Calculated properties

compound, symmetry, case, theory, result
rammelsbergite (nickel diarsenide), "Pnnm, no. 58", +3.6% uniaxial strain along [010], GGA-PBEsol, minimum optical phonon frequency ω_min at the Γ point (imaginary modes negative) 115.6 1/cm
CsTlBr2, "P-3m1, no. 164", -, GGA-PBE, minimum optical phonon frequency ω_min at the Γ point (imaginary modes negative) 22.86 1/cm; direction-averaged optical dielectric constant 3.283; polarization-averaged long-wavelength refractive index 1.812; linear birefringence (e-ray index minus o-ray index) -0.005
wurtzite MgTe, P63mc, at 1.5 GPa, GGA-PBE, minimum optical phonon frequency ω_min at the Γ point (imaginary modes negative) 36.00 1/cm; direction-averaged optical dielectric constant 5.507
Zn5C2Te, P-62m, "-3% biaxial strain in the (0001) plane, other dimensions held", MACE-MPA-0+D3(BJ) (machine-learned potential), minimum optical phonon frequency ω_min at the Γ point (imaginary modes negative) 40.41 1/cm
SrAs2O6, "P-31m, no. 162", at 8 GPa, PET-OMat-S (machine-learned potential), minimum optical phonon frequency ω_min at the Γ point (imaginary modes negative) 140.9 1/cm
Sn3SeTe2, P-3m1, at 8 GPa, PET-OMAD-S (machine-learned potential), minimum optical phonon frequency ω_min at the Γ point (imaginary modes negative) 79.02 1/cm
PtH4, "I41md, no. 109", -2% biaxial strain in the (001) plane, GGA-PBEsol, minimum optical phonon frequency ω_min at the Γ point (imaginary modes negative) 123.2 1/cm
CdHgSeTe, "R3m, no. 160", -, PBE+D3, minimum optical phonon frequency ω_min at the Γ point (imaginary modes negative) 20.31 1/cm
CuAl, "P-6m2, no. 187", -2.25% uniaxial strain along [0001], DFT-LDA, minimum optical phonon frequency ω_min at the Γ point (imaginary modes negative) 195.5 1/cm
CuAlSSe, "Cc, no. 9", -, SevenNet-0 (machine-learned potential), minimum optical phonon frequency ω_min at the Γ point (imaginary modes negative) 66.47 1/cm
nickel(II) chloride, -, "nanosheet, on the lattice of ZnCl2", MACE-MPA-0+D3(BJ) (machine-learned potential), minimum optical phonon frequency ω_min at the Γ point (imaginary modes negative) 165.3 1/cm
SbNbO4, Cmmm, at 4 GPa, r2SCAN meta-GGA, minimum optical phonon frequency ω_min at the Γ point (imaginary modes negative) -258.7 1/cm
hcp Ru, P63/mmc, +1% biaxial strain in the (0001) plane, CHGNet 0.3.0 (machine-learned potential), minimum optical phonon frequency ω_min at the Γ point (imaginary modes negative) 90.96 1/cm
CsMo2O6, "Fd-3m, no. 227", -, PET-OMat-S (machine-learned potential), minimum optical phonon frequency ω_min at the Γ point (imaginary modes negative) -962.0 1/cm
MgCdSTe, P3m1, +1% biaxial strain in the (0001) plane, PBE+D3(BJ), minimum optical phonon frequency ω_min at the Γ point (imaginary modes negative) 39.08 1/cm
indium phosphide, -, -1.5% uniaxial strain along [110], SevenNet-0+D3(BJ) (machine-learned potential), minimum optical phonon frequency ω_min at the Γ point (imaginary modes negative) 278.6 1/cm
Fe2Ni3, "R-3m, no. 166", -, MACE-MPA-0 (machine-learned potential), minimum optical phonon frequency ω_min at the Γ point (imaginary modes negative) 77.92 1/cm
InGaAs2, "P3m1, no. 156", "-1.5% biaxial strain in the (0001) plane, other dimensions held", PET-OMat-S (machine-learned potential), minimum optical phonon frequency ω_min at the Γ point (imaginary modes negative) 42.05 1/cm
ScTaO2S2, "R-3m, no. 166", -, SevenNet-0 (machine-learned potential), minimum optical phonon frequency ω_min at the Γ point (imaginary modes negative) -253.6 1/cm
WTe2, -, "sheet, +2% biaxial strain in its plane", GGA-PBEsol, minimum optical phonon frequency ω_min at the Γ point (imaginary modes negative) 121.0 1/cm
RbBiO2, "C2/c, no. 15", -, GGA-PBE, minimum optical phonon frequency ω_min at the Γ point (imaginary modes negative) 54.33 1/cm
In2AlAs3, "I-4m2, no. 119", -3% uniaxial strain along [110], MACE-MPA-0 (machine-learned potential), minimum optical phonon frequency ω_min at the Γ point (imaginary modes negative) 54.42 1/cm
chromium(II) fluoride, "P21/c, no. 14", "+2.4% biaxial strain in the (100) plane, other dimensions held", r²SCAN+rVV10, minimum optical phonon frequency ω_min at the Γ point (imaginary modes negative) 65.08 1/cm
RbNaHI, P4mm, +2% uniaxial strain along [001], GGA-PBE, minimum optical phonon frequency ω_min at the Γ point (imaginary modes negative) 35.15 1/cm; direction-averaged optical dielectric constant 2.758; polarization-averaged long-wavelength refractive index 1.661; linear birefringence (e-ray index minus o-ray index) -0.056
Ni5Si3, "Cmmm, no. 65", -, GGA-PBE, minimum optical phonon frequency ω_min at the Γ point (imaginary modes negative) -75.94 1/cm
PbSi4Ge5, "I-4m2, no. 119", -, GFN1-xTB (tight binding), minimum optical phonon frequency ω_min at the Γ point (imaginary modes negative) 34.30 1/cm
RbBr2I, "P4/mmm, no. 123", -, PET-MAD-S 1.6 (machine-learned potential), minimum optical phonon frequency ω_min at the Γ point (imaginary modes negative) -37.97 1/cm
Sn3SSe2, "P-3m1, no. 164", at 4.5 GPa, SCAN, minimum optical phonon frequency ω_min at the Γ point (imaginary modes negative) -41.64 1/cm
SnSiO4, "Cmmm, no. 65", -, DFT-LDA, minimum optical phonon frequency ω_min at the Γ point (imaginary modes negative) 134.5 1/cm; direction-averaged optical dielectric constant 3.977; polarization-averaged long-wavelength refractive index 1.994
NiSi2, Fm-3m, +1.5% biaxial strain in the (001) plane, PET-MAD-S 1.6 (machine-learned potential), minimum optical phonon frequency ω_min at the Γ point (imaginary modes negative) 304.7 1/cm
InGaN2, "P3m1, no. 156", -1% biaxial strain in the (10-10) plane, PET-OMat-S (machine-learned potential), minimum optical phonon frequency ω_min at the Γ point (imaginary modes negative) 109.7 1/cm
antifluorite sodium selenide, "Fm-3m, no. 225", -, GGA-PBEsol, minimum optical phonon frequency ω_min at the Γ point (imaginary modes negative) 158.5 1/cm